* La2NSe in P4/nmm: DFT-r2SCAN formation energy -1.8 eV/atom
* trigonal K6MgTa2(PO4)6 in P3: r²SCAN+rVV10 cell volume per atom 15 Å³ per atom
* triclinic Y3AuO6 in P-1, neutral oxygen vacancy: DFT-r2SCAN total magnetic moment change ΔM upon vacancy formation 0.00 μB
* 2H-LiNbSe2: DFT-HSE06 theoretical smallest valence-to-conduction band separation at the same k-point 1.70 eV, theoretical band-gap energy (incl. SOC) 1.00 eV
* orthorhombic Cr2WMo2O12(100) in Pbcn: DFT-r2SCAN valence band maximum below the vacuum level 7.2 eV
* rhombohedral TlPb3HfNb3O13 in R3: DFT-r2SCAN signed distance to the hull of all other phases (positive above) -22 meV per atom
* rhombohedral AgPt2O4 in R-3m: r²SCAN+rVV10 total magnetic moment per atom 0.0 μB/atom
* orthorhombic Li3I2Br in Cmc21: DFT-HSE06 theoretical VBM–CBM gap 5.5 eV
* orthorhombic CaCuMnO4 in Pmc21: r²SCAN+U largest site-resolved magnetic moment 2.73 μB, μ_0M 0.32 T, energetic preference for ferromagnetism over the lowest-lying alternative ordering -37 meV per magnetic atom
* tetragonal TiGe2O6 in P42/mnm, neutral oxygen vacancy: DFT-r2SCAN (remark: unsure) total magnetic moment change ΔM upon vacancy formation 0.00 μB
* trigonal Mg3B14C6N8 in P-3: DFT-r2SCAN crystallographic density D_x 2.31 g/cc, signed distance to the hull of all other phases (positive above) 106 meV per atom, E_coh per atom 6.39 eV/atom
* LaCo9Si4 in I4/mcm: DFT-r2SCAN incompressibility 191 GPa
* tetragonal Pd4Hg3Cd(100) in I4/mmm: DFT-r2SCAN work function 4.4 eV
* B2AsP in Pmc21: DFT-r2SCAN total magnetic moment per atom 0.0 μB/atom
* VS in P1: r²SCAN+rVV10 shear modulus 50 GPa, Young's modulus 127 GPa
* tetragonal HfZnGe in I4/mmm: DFT-r2SCAN cell volume per atom 17 Å³ per atom